Calculated properties

compound; space group; system; theory; volume [Å³ per atom]
Ni3Sb4; C2/m; at 7.5 GPa; PET-OMat-S (machine-learned potential); 18